Task: estimate the DFT (PBEsol) result for copper at the coincidence-lattice interface of iridium (111) with the nitrogen-terminated (111) face of TiN (one solute atom per 1.02 nm², matched at 16:13 surface cells, rotated by 13.9°, TiN strained by 0.8% and 0.8%) (remark: the same calculation in r2SCAN missed its lab check; an idealized interface, with no sites tried inside the TiN).
Answer: solute-induced change in the work of separation per solute atom in the Rice-Wang model, solute on the Ir side after fracture (negative = embrittling) -1.01 eV

Q: What does DFT (PBEsol) give for S substituting for Ni at the Σ7 (321)[-111] symmetric tilt grain boundary in CsCl-type NiAl (one solute atom per 0.92 nm²) (remark: not checked against measurements)?
A: The Rice-Wang strengthening energy per solute atom (positive = strengthening, negative = embrittling), solute in its most stable site on either fracture surface is -2.05 eV.

Q: What does RPBE give for B substituting for Si at the coincidence interface of C54 TiSi2(001) with Ta-terminated WC-type TaN(0001) (one solute atom per 1.38 nm², matched at 7:19 surface cells, rotated by 4.2°, TaN strained by -1.2% and -1.8%, with a the shortest axis and c the longest) (remark: the same calculation in r2SCAN missed its lab check; an idealized interface, with no sites tried inside the TaN; the conductor would break within itself first)?
A: The change in ideal work of separation per segregant atom, Rice-Wang thermodynamic model, segregant on the TiSi₂ fracture surface (negative if embrittling) is -0.60 eV.

Task: estimate the DFT (PBEsol) result for interstitial C at the metastable form of the coincidence interface of tetragonal MoSi2(110) with O-terminated α-quartz SiO2(0001) (one solute atom per 1.59 nm², matched at 9:7 surface cells, rotated by 19°, SiO2 strained by 4.4% and 4%) (remark: the same calculation in r2SCAN missed its lab check; an idealized interface, with no sites tried inside the SiO2; the partner has distorted; the clean interface may be only metastable; the conductor would break within itself first; the fracture surfaces are metastable; the bare oxygen-rich face may have a lower form).
Answer: change in ideal work of separation per segregant atom, Rice-Wang thermodynamic model, segregant on the MoSi₂ fracture surface (negative if embrittling) 0.43 eV

Task: estimate the DFT (PBEsol) result for Au solute atom at a CSL interface of Cu(111) and Ru(0001) (one solute atom per 0.72 nm², matched at 13:12 surface cells, rotated by 16.1°, Ru strained by -2.7% and -2.7%) (remark: the same calculation in r2SCAN missed its lab check; an idealized interface, with no sites tried inside the Ru; the conductor would break within itself first).
Answer: solute-induced change in the work of separation per solute atom in the Rice-Wang model, solute on the Cu side after fracture (negative = embrittling) -0.56 eV

Task: estimate the RPBE result for Ru at the coincidence interface of Cu(111) with Ti-terminated TiN(111) (one solute atom per 0.66 nm², matched at 4:3 surface cells, rotated by 30°, TiN strained by -2.4% and -2.4%) (remark: the same calculation in r2SCAN missed its lab check; an idealized interface, with no sites tried inside the TiN; the conductor would break within itself first).
Answer: solute-induced change in the work of separation per solute atom in the Rice-Wang model, solute on the Cu side after fracture (negative = embrittling) 1.03 eV

Task: estimate the DFT (PBEsol) result for C at the Cu(111)/α-quartz SiO₂(0001) coincidence interface with O-terminated SiO₂ (one solute atom per 0.66 nm², matched at 4:1 surface cells, rotated by 0°, SiO2 strained by 2.8% and 2.8%) (remark: the same calculation in r2SCAN missed its lab check; an idealized interface, with no sites tried inside the SiO2; a lower, rearranged form isn't counted; the fracture surfaces are metastable; the conductor would break within itself first; the bare oxygen-rich face may have a lower form).
Answer: solute-induced change in the work of separation per solute atom in the Rice-Wang model, solute on the Cu side after fracture (negative = embrittling) -0.61 eV

Task: estimate the RPBE result for Ti substituting for Al at the Σ3 (111)[1-10] symmetric tilt grain boundary in CsCl-type RuAl (one solute atom per 0.62 nm²) (remark: not checked against measurements; the fracture surfaces are metastable).
Answer: Rice-Wang strengthening energy per solute atom (positive = strengthening, negative = embrittling), solute in its most stable site on either fracture surface -0.31 eV

Task: estimate the RPBE result for Cl substituting for Al at the metastable form of the coincidence interface of Al3Sc(111) with N-terminated wurtzite AlN(000-1) (one solute atom per 1.16 nm², matched at 4:13 surface cells, rotated by 13.9°, AlN strained by 3.2% and 3.2%) (remark: the same calculation in r2SCAN missed its lab check; an idealized interface, with no sites tried inside the AlN; the clean interface may be only metastable; the fracture surfaces are metastable; the conductor would break within itself first; includes a transfer of charge that parted faces wouldn't have).
Answer: change in ideal work of separation per segregant atom, Rice-Wang thermodynamic model, segregant on the AlN fracture surface (negative if embrittling) 0.09 eV

Task: estimate the RPBE result for Cl at the Rh(111)/TaN(0001) coincidence interface with Ta-terminated WC-type TaN (one solute atom per 1.00 nm², matched at 16:13 surface cells, rotated by 13.9°, TaN strained by 1.5% and 1.5%) (remark: the same calculation in r2SCAN missed its lab check; an idealized interface, with no sites tried inside the TaN; the conductor would break within itself first).
Answer: change in ideal work of separation per segregant atom, Rice-Wang thermodynamic model, segregant on the TaN fracture surface (negative if embrittling) -5.71 eV

Task: estimate the DFT (PBEsol) result for hcp-Ru STGB (101̄3)[12̄10] with Zn solute (one solute atom per 0.67 nm²) (remark: only its sign in r2SCAN was checked against measurements).
Answer: free-surface minus interface segregation energy per solute atom (Rice-Wang, negative = embrittling), with the solute at its as-cleaved surface site -1.07 eV

Task: estimate the DFT (PBEsol) result for Mn-for-Al substitution at the (112)[11̄0] symmetric tilt grain boundary in the θ phase CuAl₂ (one solute atom per 0.83 nm²) (remark: not checked against measurements; the fracture surfaces are metastable).
Answer: free-surface minus interface segregation energy per solute atom (Rice-Wang, negative = embrittling), with the solute at its as-cleaved surface site 0.85 eV

Task: estimate the RPBE+D4 result for C at the coincidence interface of Ir(111) with two sheets of graphene (one solute atom per 0.83 nm², matched at 13:16 surface cells, rotated by 13.9°, graphene strained by -0.5% and -0.5%) (remark: the same calculation in r2SCAN missed its lab check; an idealized interface, with no sites tried inside the graphene).
Answer: solute-induced change in the work of separation per solute atom in the Rice-Wang model, solute on the Ir side after fracture (negative = embrittling) -0.14 eV

Task: estimate the DFT (PBEsol) result for Al-doped Σ5 (001) twist grain boundary in fcc Rh (one solute atom per 0.72 nm²) (remark: only its sign in r2SCAN was checked against measurements).
Answer: Rice-Wang strengthening energy per solute atom (positive = strengthening, negative = embrittling), solute in its most stable site on either fracture surface 0.07 eV

Task: estimate the RPBE result for S substituting for Ti at the coincidence interface of C54 TiSi2(001) with bcc Ta(110) (one solute atom per 1.18 nm², matched at 6:15 surface cells, rotated by 10.7°, Ta strained by 1.6% and 0.2%, with a the shortest axis and c the longest) (remark: the same calculation in r2SCAN missed its lab check; an idealized interface, with no sites tried inside the Ta; the conductor would break within itself first).
Answer: solute-induced change in the work of separation per solute atom in the Rice-Wang model, solute on the Ta side after fracture (negative = embrittling) -3.34 eV

Q: What does r2SCAN meta-GGA give for Al at the Σ9 (111)/(-1-15)[1-10] asymmetric tilt grain boundary in fcc Cu (one solute atom per 1.00 nm²) (remark: only its sign was checked against measurements)?
A: The Rice-Wang strengthening energy per solute atom (positive = strengthening, negative = embrittling), solute in its most stable site on either fracture surface is 0.00 eV and the solute-induced change in work of separation, with the solute at its most stable site on either fracture surface is 0.00 J/m^2.

Task: estimate the r2SCAN meta-GGA result for S at the Cu(111)/TaN(0001) coincidence interface with Ta-terminated WC-type TaN (one solute atom per 0.66 nm², matched at 4:3 surface cells, rotated by 30°, TaN strained by -0.6% and -0.6%) (remark: this method missed its lab check; an idealized interface, with no sites tried inside the TaN; the host has moments that may be an artifact; the conductor would break within itself first).
Answer: solute-induced change in the work of separation per solute atom in the Rice-Wang model, solute on the Cu side after fracture (negative = embrittling) -1.20 eV and ΔW_sep per unit area, solute staying with the Cu slab on separation -0.29 J/m^2

Q: What does r2SCAN meta-GGA give for O at the Ru(0001)/Si-terminated 3C-SiC(111) coincidence interface (one solute atom per 0.76 nm², matched at 4:3 surface cells, rotated by 30°, SiC strained by 1.4% and 1.4%) (remark: this method missed its lab check; an idealized interface, with no sites tried inside the SiC)?
A: The solute-induced change in the work of separation per solute atom in the Rice-Wang model, solute on the Ru side after fracture (negative = embrittling) is -1.52 eV and the ΔW_sep per unit area, solute staying with the Ru slab on separation is -0.32 J/m^2.

Task: estimate the r2SCAN meta-GGA result for Mn substituting for Sc at the Σ5 (310)[001] symmetric tilt grain boundary in L1_2-Al₃Sc (one solute atom per 1.06 nm²) (remark: not checked against measurements).
Answer: free-surface minus interface segregation energy per solute atom (Rice-Wang, negative = embrittling), with the solute at its as-cleaved surface site 0.18 eV, ΔW_sep per unit area, no solute redistribution after cleavage 0.03 J/m^2 and surface segregation energy from a substitutional site in bulk Al₃Sc, solute left at its as-cleaved site (negative if bound) -0.21 eV

Q: What does RPBE give for interfacial Ti at coincident Ru(0001)/TaN(0001) (WC type, Ta-terminated) (one solute atom per 1.01 nm², matched at 16:13 surface cells, rotated by 13.9°, TaN strained by 2.2% and 2.2%) (remark: the same calculation in r2SCAN missed its lab check; an idealized interface, with no sites tried inside the TaN; the conductor would break within itself first)?
A: The change in ideal work of separation per segregant atom, Rice-Wang thermodynamic model, segregant on the TaN fracture surface (negative if embrittling) is 0.95 eV.

Task: estimate the RPBE result for interstitial H at the Σ5 (210)[001] symmetric tilt grain boundary in fluorite NiSi2 (one solute atom per 1.30 nm²) (remark: not checked against measurements; the cut leaves faces that lie above the crystal's plain ones).
Answer: free-surface minus interface segregation energy per solute atom (Rice-Wang, negative = embrittling), with the solute at its as-cleaved surface site -0.36 eV

Q: What does RPBE give for substitutional Al on Si sites at the CoSi(001)/TiN(111) interface (B20 CoSi, Ti-terminated TiN) (one solute atom per 1.15 nm², matched at 6:15 surface cells, rotated by 0°, TiN strained by 1.5% and -2.4%) (remark: the same calculation in r2SCAN missed its lab check; an idealized interface, with no sites tried inside the TiN; the interface was relaxed in a higher electronic state; the conductor would break within itself first)?
A: The change in ideal work of separation per segregant atom, Rice-Wang thermodynamic model, segregant on the TiN fracture surface (negative if embrittling) is 2.31 eV.

Q: What does RPBE give for As substituting for Si at the coincidence interface of tetragonal WSi2(110) with N-terminated TiN(111) (one solute atom per 0.71 nm², matched at 4:9 surface cells, rotated by 0.2°, TiN strained by 1.2% and 0.4%) (remark: the same calculation in r2SCAN missed its lab check; an idealized interface, with no sites tried inside the TiN)?
A: The change in ideal work of separation per segregant atom, Rice-Wang thermodynamic model, segregant on the WSi₂ fracture surface (negative if embrittling) is -1.44 eV.

Task: estimate the RPBE result for Ti at the coincidence interface of Ru(0001) with N-terminated TiN(111) (one solute atom per 1.01 nm², matched at 16:13 surface cells, rotated by 13.9°, TiN strained by 0.3% and 0.3%) (remark: the same calculation in r2SCAN missed its lab check; an idealized interface, with no sites tried inside the TiN).
Answer: change in ideal work of separation per segregant atom, Rice-Wang thermodynamic model, segregant on the TiN fracture surface (negative if embrittling) -0.49 eV

Task: estimate the DFT (PBEsol) result for interstitial B in the coincidence interface between Ta-terminated WC-type TaN(0001) and Si-terminated CoSi₂(111) (one solute atom per 0.86 nm², matched at 7:12 surface cells, rotated by 10.9°, TaN strained by -2.2% and -2.2%) (remark: the same calculation in r2SCAN missed its lab check; an idealized interface, with no sites tried inside the TaN; the conductor would break within itself first).
Answer: change in ideal work of separation per segregant atom, Rice-Wang thermodynamic model, segregant on the TaN fracture surface (negative if embrittling) 0.89 eV

Task: estimate the r2SCAN meta-GGA result for substitutional As on Si sites at the (111) twin boundary of MnP-type NiSi (one solute atom per 1.14 nm²) (remark: not checked against measurements; the cut leaves faces that lie above the crystal's plain ones).
Answer: Rice-Wang strengthening energy per solute atom (positive = strengthening, negative = embrittling), solute in its most stable site on either fracture surface -1.09 eV, solute-induced change in work of separation, with the solute at its most stable site on either fracture surface -0.15 J/m^2 and E(solute at its most stable site on either fracture surface) − E(solute substituted in bulk NiSi) -1.40 eV

Q: What does RPBE give for P at the Ir(111)/TaN(0001) coincidence interface with Ta-terminated WC-type TaN (one solute atom per 1.02 nm², matched at 16:13 surface cells, rotated by 13.9°, TaN strained by 2.7% and 2.7%) (remark: the same calculation in r2SCAN missed its lab check; an idealized interface, with no sites tried inside the TaN; the conductor would break within itself first)?
A: The change in ideal work of separation per segregant atom, Rice-Wang thermodynamic model, segregant on the TaN fracture surface (negative if embrittling) is -2.82 eV.

Q: What does DFT (PBEsol) give for Al_Co at the Σ11 (113)[11̄0] symmetric tilt grain boundary in CaF2-type CoSi₂ (one solute atom per 0.94 nm²) (remark: not checked against measurements; the fracture surfaces are metastable)?
A: The Rice-Wang strengthening energy per solute atom (positive = strengthening, negative = embrittling), solute in its most stable site on either fracture surface is -1.48 eV.

Task: estimate the r2SCAN meta-GGA result for S substituting for Si at the metastable form of the coincidence interface of Si-terminated NiSi2(111) with N-terminated TiN(111) (one solute atom per 0.88 nm², matched at 7:12 surface cells, rotated by 10.9°, TiN strained by -2.8% and -2.8%) (remark: this method missed its lab check; an idealized interface, with no sites tried inside the TiN; the clean interface may be only metastable; the conductor would break within itself first; the fracture surfaces are metastable).
Answer: change in ideal work of separation per segregant atom, Rice-Wang thermodynamic model, segregant on the NiSi₂ fracture surface (negative if embrittling) -1.78 eV and ΔW_sep/A, solute on the NiSi₂ fracture surface -0.32 J/m^2

Task: estimate the r2SCAN meta-GGA result for S substituting for Al at the coincidence interface of Al3Sc(111) with Ti-terminated TiN(111) (one solute atom per 0.87 nm², matched at 1:4 surface cells, rotated by 0°, TiN strained by -3.4% and -3.4%) (remark: this method missed its lab check; an idealized interface, with no sites tried inside the TiN; the conductor would break within itself first).
Answer: change in ideal work of separation per segregant atom, Rice-Wang thermodynamic model, segregant on the TiN fracture surface (negative if embrittling) -2.31 eV and ΔW_sep/A, solute on the TiN fracture surface -0.43 J/m^2

Q: What does r2SCAN meta-GGA give for B-doped Σ5 (001) twist grain boundary in fcc Ir (one solute atom per 0.74 nm²) (remark: only its sign was checked against measurements)?
A: The Rice-Wang strengthening energy per solute atom (positive = strengthening, negative = embrittling), solute in its most stable site on either fracture surface is -1.15 eV and the solute-induced change in work of separation, with the solute at its most stable site on either fracture surface is -0.25 J/m^2.

Task: estimate the r2SCAN meta-GGA result for phosphorus at the coincidence-lattice interface of molybdenum (110) with the (0001) face of β-phase Si₃N₄ (one solute atom per 1.05 nm², matched at 15:2 surface cells, rotated by 19.5°, Si3N4 strained by 3.6% and 1.5%) (remark: this method missed its lab check; an idealized interface, with no sites tried inside the Si3N4; the fracture surfaces are metastable; includes a transfer of charge that parted faces wouldn't have).
Answer: change in ideal work of separation per segregant atom, Rice-Wang thermodynamic model, segregant on the Si₃N₄ fracture surface (negative if embrittling) 0.55 eV and ΔW_sep/A, solute on the Si₃N₄ fracture surface 0.08 J/m^2